Calculated properties

Bi 2-mer on clean Si(100) reconstructed p(2×2) with buckled dimers (lowest-energy isomer identified, without surface reaction) was studied in rev-vdW-DF2 (remark: the same calculation in r2SCAN+rVV10 missed its lab check), where its average adatom–adatom binding energy per atom of the cluster, isolated-adatom reference (positive = attractive) equals 0.78 eV, its detachment energy of one atom to an isolated adatom equals 1.57 eV and its energy released per atom on forming the adsorbed cluster from free gas-phase atoms (positive if exothermic) equals 3.53 eV.
NaCl-type Zn$_{0.67}$Mg$_{0.33}$O with In on 12.5% of cation sites, compensated by 6.25% cation-site vacancies (cell and ions relaxed to zero stress, single Zn$_{23}$Mg$_{16}$In$_6$O$_{48}$ SQS cell) was studied in r2SCAN+rVV10, where its effective number of nearest neighbors of Zn equals 5.5, its mean interatomic distance from Zn to its bonded neighbors equals 2.107 Å, its effective number of nearest neighbors of Mg equals 5.9, its mean interatomic distance from Mg to its bonded neighbors equals 2.110 Å, its effective number of nearest neighbors of In equals 5.8 and its mean interatomic distance from In to its bonded neighbors equals 2.158 Å.
perovskite SrTiO3 with 6 Ca for Sr and 6 Zr for Ti in 8 formula units (one quasi-random cell, stress-free, space group P1) was studied in r2SCAN+rVV10 (remark: not checked against measurements), where its effective number of neighbours coordinating calcium equals 6.7, its maximum Ca displacement from the ideal position equals 0.34 Å, its ⟨Zr–X⟩ bond length equals 2.090 Å, its d$_{min}$ of Zr bonds equals 2.054 Å, its effective number of neighbours coordinating zirconium equals 6 and its maximum Zr displacement from the ideal position equals 0.06 Å.
Within CCSD(T)//ωB97X-D3(BJ), gaseous CuCp(NH3) (name: ammine(cyclopentadienyl)copper) (remark: not checked against measurements; more diffuse functions might bind the anion more) is found to have an EA_adiab of 0.19 eV and a VDE of the anion of 0.26 eV.
Within RPBE on r2SCAN+rVV10 geometries, lone molybdenum atom on a free-standing one-layer 1T-SnS$_2$ membrane with one missing S atom in the top face (remark: the same calculation in r2SCAN+rVV10 missed its lab check; may not be converged) is found to have an energy at the top of the pass-through path measured from the adatom state on the pristine monolayer of 0.62 eV.
Within r2SCAN+rVV10, the band of the Al-N stretch of N bonded to Al and two C (mixed with the motion of the slab's own bonds; one mode per cell) at the reacting site after the step SiMe3(NMe2) → SiMe3* + NMe2* on α-Al$_2$O$_3$(0001) surface without adsorbates (1.4 nm² surface cell) (remark: other bonds also changed, which the equation doesn't show; the product may have lower forms) is found to have a band composition (share of the assigned motion) of 45 %.
ZrN (No. 225) (pure shear stress on the (111) plane in the [1$\bar{1}$0] direction) was studied in r2SCAN, where its true shear stress τ at γ = 1.4% equals 2.40 GPa, its true shear stress τ at γ = 3.5% equals 6.01 GPa, its true shear stress τ at γ = 7% equals 12.1 GPa, its true shear stress τ at γ = 10.5% equals 17.7 GPa, its true shear stress τ at γ = 14% equals 22.4 GPa and its true shear stress τ at γ = 17.5% equals 26.1 GPa.
A Zn atom (bonded to 3 O; to 4 O without the defect; 2.78 Å from the defect) at an O vacancy (charge 0; the missing O was bonded to 1 In and 3 Zn; nearest metals Zn at 1.8 Å, Zn at 1.9 Å, In at 2.2 Å, Zn at 2.8 Å and Zn at 3.4 Å) in a-InZnO (In:Zn = 1:3) was studied in r2SCAN (remark: not checked against measurements; a learned potential made the glass; with the core hole its sign may differ), where its Zn 1s binding energy shift without final-state effects, relative to the Zn average in the defect-free film equals 0.40 eV and its initial-state Zn 1s core-level binding energy shift relative to the same atom in the defect-free structure equals 0.33 eV.
A Re-for-Al substitution in Mo$_3$Al (No. 223) was studied in RPBE on r2SCAN geometries (remark: not checked against measurements), where its dissolution energy of Re with elemental bulk Re and Al as reference states equals 1.48 eV.
Ce on Dy's site in Dy2O3 (Ia-3) (on the 8a site with 6 O neighbours at a mean 2.28 Å) was studied in DD-RSH-CAM (remark: not checked against measurements), where its ZPL (h⁺ capture at q = 0) equals 4.21 eV, its d$_{FC}$ (hole capture, initial charge state 0) equals 1.41 eV, its mean phonon energy of the q → q + 1 hole-capture transition with q = 0 equals 67 meV, its lower bound on the Huang–Rhys factor S for hole capture in charge state 0 equals 20.9, its classical barrier for nonradiative hole capture in charge state 0 equals 1.40 eV and its PL peak position for radiative hole capture by the 0 charge state equals 2.81 eV.
Within ωB97M-V/SMD//B3LYP-D4 with 12 explicit outer waters and a learned potential's vibrations, the aqueous conversion of [Bi(C2H7NO)(OH)(H2O)3]²⁺ (pentagonal pyramidal, singlet, ligand bound by 1 alcohol OH and 1 amine N, protonated at coordinated alcohol O) to [Bi(C2H6NO)(H2O)6]²⁺ (dodecahedral, singlet, ligand bound by 1 alcohol O and 1 amine N) (balanced by liquid water; ligand, in any protonation state: ethanolamine) (remark: not checked against measurements; unsure by about 10 kJ/mol) is found to have a ΔG⦵ at 25 °C of 7.0 kJ mol⁻¹.
The Ag interstitial in GaN (charge +2, spin 1/2, about Cs symmetry, nucleus: Ga with 4 N at 1.94 to 1.96 Å, 2.68 Å from the atom with the most spin) was studied in DD-PBE0 on HSE06 geometries (remark: the isotropic part lacks core polarization), where its isotropic hyperfine parameter a(⁶⁹Ga) equals -19.6 MHz and its ⁶⁹Ga anisotropic hyperfine parameter b (A∥ = a + 2b) equals 0.34 MHz.